| compound | system | method | remark | result |
|---|---|---|---|---|
| HfO2(-111) (monoclinic, hydroxylated, 2.3 terminal OH + 2.3 bridging OH + 2.3 H2O per nm²) | Cl atom (in Cl4Si2; bonded to Si; one of 4 alike) of reacted Si2Cl6 (split into Cl4Si2 (on O) and 2 × Cl (on Hf)), coverage = 0.76/nm2 | PBEsol ΔSCF on r2SCAN+rVV10 geometries | its lab check passed, but had no case like this; other products may be lower | core-level Cl 2p3/2 binding energy (from the vacuum level of the adsorbate-free surface, calibrated to one measured line) 204.47 eV |
| bare rutile TiO2(110) | Cl atom (in Cl3Si; bonded to Si; Cl-Si 2.01 Å; one of 2 alike) of the adsorbed product of the step Si2Cl6 → SiCl3* + SiCl3* (SiCl3 = trichlorosilyl), coverage 0.87 per nm² | HSE06 ΔSCF on r2SCAN+rVV10 geometries | its lab check passed, but had no case like this; the product may have lower forms | core-level Cl 2p3/2 binding energy (from the vacuum level of the adsorbate-free surface, calibrated to one measured line) 205.46 eV |
| pristine NiSi(010) in the Pnma setting with b as the smallest lattice parameter | Cl atom (bonded to Ge, and to Ni of the surface; one of 2 alike) of intact adsorbed GeCl4, coverage = 0.89/nm2 | RPBE ΔSCF on r2SCAN+rVV10 geometries | its lab check passed, but had no case like this; the thin slab distorts; the surface is metastable, as it has a lower form; partly dissociated, with a bond stretched by over 18%; at best metastable, as a reacted form is lower | core-level Cl 2p3/2 binding energy (from the Fermi level, calibrated to one measured line) 197.94 eV |
| NH2/NH-terminated β-Si3N4(0001) with 6.0 NH2 nm⁻² and 6.0 NH nm⁻² | Cl atom (in Cl3H3N2W; bonded to W; one of 3 alike) of the adsorbed product of the step N-WCl4* + N2H4 → N-WCl3(NHNH2)* + HCl (earlier: WCl5 binds at N-H and loses Cl as HCl), coverage = 0.67/nm2 | r2SCAN ΔSCF on r2SCAN+rVV10 geometries | its lab check passed, but had no case like this; the product may have lower forms | core-level Cl 2p3/2 binding energy (from the vacuum level of the adsorbate-free surface, calibrated to one measured line) 202.14 eV |
| bare Cu(111) | Cl atom (bonded to 3 Cu of the surface; one of 2 alike) of the adsorbed product of the step MoCl4* → MoCl3* + Cl* (earlier: MoCl5 dissociates at its bond to Cl), coverage 1.14 per nm² | RPBE ΔSCF on r2SCAN+rVV10 geometries | its lab check passed, but had no case like this; the product may have lower forms | core-level Cl 2p3/2 binding energy (from the Fermi level, calibrated to one measured line) 198.35 eV |
| hydroxylated monoclinic ZrO2(-111), with 4.5 bridging OH per nm² | Cl atom (bonded to Si, and to Zr of the surface; accepting an H bond from O) of intact adsorbed Si2Cl6, coverage 0.75 per nm² | PBEsol ΔSCF on r2SCAN+rVV10 geometries | its lab check passed, but had no case like this; partly dissociated, with a bond stretched by over 18%; a bond of the surface opens | core-level Cl 2p3/2 binding energy (from the vacuum level of the adsorbate-free surface, calibrated to one measured line) 203.57 eV |